PBE+U run on NaBa4CrO6 in Cmcm finished: largest on-site spin moment = 2.840 Bohr magnetons
GGA-PBEsol run on Li2TlPb in Fm-3m, on the lattice of Li2CdPb finished: polycrystalline longitudinal sound velocity = 3.067 km/s, speed of sound (shear waves, polycrystal) = 1.599 km/s, Debye temperature from elastic constants = 199.2 K